Computed values

1. halite-structure MgO with 1 Ga plus 1 Li on the Mg sublattice, 16 formula units per cell, most favorable arrangement found, cell and ions relaxed, space group I4/mmm, referred to pseudo-cubic axes a ≤ b ≤ c: LDA (remark: the same calculation in PBEsol on the r2SCAN+rVV10 structure missed its lab check) ε_∞,aa 3.19, optical dielectric constant along the b axis 3.19, c-axis electronic dielectric constant 3.19
2. anatase-type TiO2 containing 1 interstitial H and 1 Ti-site Lu for every 16 formula units, zero-stress geometry in Pm, lowest-energy atomic arrangement found, directions of the perfect anatase cell, taking a ≤ b: PBEsol on r2SCAN+rVV10 geometries (remark: this method missed its lab check) ε_∞,aa 6.56, optical dielectric constant along the b axis 6.40, c-axis electronic dielectric constant 5.97
3. BaTiO3 perovskite, 2 Ba replaced by K and 2 Ti replaced by Ta, 8 formula units, unstressed Cm phase, single quasi-random configuration, pseudocubic frame with a ≤ b ≤ c: PBEsol (remark: the same calculation in PBEsol on the r2SCAN+rVV10 structure missed its lab check) ε_∞,aa 5.80, optical dielectric constant along the b axis 5.80, c-axis electronic dielectric constant 5.56
4. Y-doped SrZrO3 perovskite with 1 Y on Zr sites and 1 interstitial hydrogen per 8 f.u., lowest-energy configuration found, zero stress, space group P1, pseudocubic axes with a ≤ b ≤ c: PBEsol on r2SCAN+rVV10 geometries (remark: this method missed its lab check) ε_∞,aa 4.55, optical dielectric constant along the b axis 4.47, c-axis electronic dielectric constant 4.57
5. perovskite-phase BaZrO3 with 2 bismuth substituted for barium and 1 barium vacancy for every 8 formula units, most favorable arrangement found, cell and ions relaxed, space group P4mm, referred to pseudo-cubic axes a ≤ b ≤ c: LDA (remark: the same calculation in PBEsol on the r2SCAN+rVV10 structure missed its lab check) ε_∞,aa 4.98, optical dielectric constant along the b axis 4.98, c-axis electronic dielectric constant 4.99
6. perovskite BaTiO3 with 1 Na for Ba and 1 Ta for Ti in 8 formula units, one quasi-random cell, stress-free, space group Cm, pseudocubic axes a ≤ b ≤ c: PBEsol (remark: the same calculation in PBEsol on the r2SCAN+rVV10 structure missed its lab check) ε_∞,aa 5.88, optical dielectric constant along the b axis 5.88, c-axis electronic dielectric constant 5.84
7. rutile TiO2 with 2 Ti replaced by In and 1 by W in a supercell of 16 formula units, lowest-energy config. found, stress = 0, SG P1, ideal rutile axes, a ≤ b: PBEsol on r2SCAN+rVV10 geometries (remark: this method missed its lab check; the rutile cell can't hold a distortion that may lower it) ε_∞,aa 6.67, optical dielectric constant along the b axis 6.67, c-axis electronic dielectric constant 7.77
8. rutile TiO2 with 2 Zn for Ti and 4 Sb for Ti in 12 formula units, lowest arrangement found, stress-free, space group Cmmm, the ideal rutile cell's axes a ≤ b: LDA (remark: the same calculation in PBEsol on the r2SCAN+rVV10 structure missed its lab check) ε_∞,aa 5.54, optical dielectric constant along the b axis 5.54, c-axis electronic dielectric constant 6.29
9. perovskite SrZrO3 supercell of 8 formula units with 2 Zr replaced by Sc and 1 O removed, min-energy config. found, stress = 0, SG Pm, axes a_pc ≤ b_pc ≤ c_pc: LDA (remark: the same calculation in PBEsol on the r2SCAN+rVV10 structure missed its lab check) ε_∞,aa 4.52, optical dielectric constant along the b axis 4.56, c-axis electronic dielectric constant 4.57
10. CaTiO3 perovskite, 1 Ca replaced by K and 1 Ti replaced by Ta, 8 formula units, one SQS realization, zero-stress geometry, s.g. P1, a ≤ b ≤ c in pseudocubic notation: LDA (remark: the same calculation in PBEsol on the r2SCAN+rVV10 structure missed its lab check) ε_∞,aa 6.17, optical dielectric constant along the b axis 6.10, c-axis electronic dielectric constant 6.15
11. periodically repeated stack of (100)-oriented TiO2 and SiO2 layers on a common anatase lattice, 2/2 period, free-standing, P2/m, a, b, c of the ideal anatase parent cell: LDA (remark: the same calculation in PBEsol on the r2SCAN+rVV10 structure missed its lab check) ε_∞,aa 4.30, optical dielectric constant along the b axis 5.04, c-axis electronic dielectric constant 4.57
12. anatase TiO2:Zn,Sb (1 Zn and 2 Sb at Ti sites, 16-formula-unit cell), space group C2, fully optimized lattice, most stable atomic arrangement found, axes referred to ideal anatase with a ≤ b: LDA (remark: the same calculation in PBEsol on the r2SCAN+rVV10 structure missed its lab check) ε_∞,aa 6.17, optical dielectric constant along the b axis 6.17, c-axis electronic dielectric constant 5.80
13. rutile TiO2 codoped with 1 Gd_Ti and 1 F_O per 16 f.u., lowest-energy config. found, stress = 0, SG Cm, ideal rutile axes, a ≤ b: LDA (remark: the same calculation in PBEsol on the r2SCAN+rVV10 structure missed its lab check; the rutile cell can't hold a distortion that may lower it) ε_∞,aa 6.86, optical dielectric constant along the b axis 6.92, c-axis electronic dielectric constant 7.94
14. anatase-phase TiO2 with 1 Ti replaced by Bi and 1 O replaced by F in a cell of 16 formula units, space group P1, fully optimized lattice, most stable atomic arrangement found, axes referred to ideal anatase with a ≤ b: LDA (remark: the same calculation in PBEsol on the r2SCAN+rVV10 structure missed its lab check; functionals give different space groups) ε_∞,aa 6.48, optical dielectric constant along the b axis 6.86, c-axis electronic dielectric constant 6.26
15. halite-structure MgO with 2 Zr plus 4 Li on the Mg sublattice, 16 formula units per cell, most favorable arrangement found, cell and ions relaxed, space group C2/m, referred to pseudo-cubic axes a ≤ b ≤ c: PBEsol on r2SCAN+rVV10 geometries (remark: this method missed its lab check) ε_∞,aa 3.54, optical dielectric constant along the b axis 3.51, c-axis electronic dielectric constant 3.51
16. Ruddlesden-Popper Sr4Ti3O10 with 1 Sr replaced by Ca per 2 formula units, zero-stress geometry, space group P1, axes taken from the ideal Ruddlesden-Popper cell, a ≤ b: PBEsol on r2SCAN+rVV10 geometries (remark: this method missed its lab check) ε_∞,aa 5.74, optical dielectric constant along the b axis 5.74, c-axis electronic dielectric constant 5.51
17. cell of 16 CaO formula units in the NaCl structure with 2 Sr substituting for Ca, one quasi-random cell, stress-free, space group Fmmm, pseudocubic axes a ≤ b ≤ c: PBEsol on r2SCAN+rVV10 geometries (remark: this method missed its lab check) ε_∞,aa 3.86, optical dielectric constant along the b axis 3.86, c-axis electronic dielectric constant 3.86